First-principles data

Mg2Hg2Se3S (Pm)
functional: PBEsol+D3
remark: doubtful: it includes the strain energy of another functional's geometry
mixing energy relative to MgHgSe2 and MgHgS2 in the Pmn21 structure: 13.88 meV atom⁻¹

ScV2AlO6 (R3), neutral Sc antisite on the Al site (Sc_Al), 40-atom supercell, referenced to the pure elements
functional: r2SCAN
remark: doubtful: the run may have ended in a false, metastable or unconverged electronic or spin state
formation enthalpy: -1.6 eV

L12 TiIr3, W substitutional on Ti (W_Ti), substituted fraction x = 1/8
functional: PBEsol
density of states within about 0.4 eV of the Fermi energy: 0.639 states/eV per atom

TaW3S5Se3 (Pm), neutral S vacancy (site 2 of 5), 24-atom cell
functional: SOGGA
density of states within about 0.4 eV of the Fermi energy: 0.298 states/eV per atom

Rb2OsCl4Br2 (I4/mmm)
functional: mTASK
magnetic moment per atom: 0.2 μ_B/atom

(0 0 1) Y2GeSb surface (Cmcm), 8.2 Å thick film
functional: PBEsol
work function: 3.6 eV

VNi2Ge, (010)-oriented film, thickness t ≈ 8 Å (ordered-cell indices), Co substitution at the outermost Ni sites
functional: PBEsol
mean NN distance: 2.346 Å
vertical distance between the top and bottom atoms: 6.111 Å
distance from a substituted site to the nearest host atom in the film: 2.243 Å

(11-20) CaSb surface (R3m), 9.7 Å thick film
functional: r2SCAN
conduction band minimum below the vacuum level: 3.7 eV

Ca6TaO8 (Fm-3m), Sb substitutional on Ca (Sb_Ca), with 8.33% antimony
functional: r2SCAN
change in cell volume per atom: 4.782 %

CsCuBi2S4 (P21/m), Se substitutional on S (Se_S) (next to 4 Bi), substituted fraction x = 1/16
functional: HSE06
remark: doubtful: the cells may differ in a second way, such as a distortion that only some of them made, so their differences needn't come from the stated change
calculated maximum bandgap in the neighbourhood of the Fermi energy: 1.177 eV
calculated E_LUMO − E_HOMO: 1.177 eV

Y3NiZn2Al3 (P-62m), neutral Y monovacancy (V_Y), 27-atom supercell, referenced to the pure elements
functional: BEEF-vdW
remark: doubtful: it includes the strain energy of another functional's geometry
formation enthalpy: 3.1 eV

(1 1 0) Mn2NiAl3 surface (P4/mmm), 7.8 Å thick film
functional: PBEsol
work function: 4.7 eV

Be2Si2AsP3 (C2)
functional: r2SCAN
transverse wave speed c_T in a polycrystalline solid: 5.008 km/s
Debye characteristic temperature from elastic data: 637.1 K

(11-20) SrPtSb surface (P-6m2), 9.0 Å thick film
functional: HSE06
remark: doubtful: it includes the strain energy of another functional's geometry
specific surface energy: 0.9 J m-2

Hf6N2O (P-31m)
functional: rev-vdW-DF2
density of states within about 0.4 eV of the Fermi energy: 0.654 states/eV per atom

Hf2FeIr2CuGa2 (P-4m2), neutral Fe vacancy, 32-atom cell, from the pure elements
functional: r2SCAN
formation enthalpy: -0.5 eV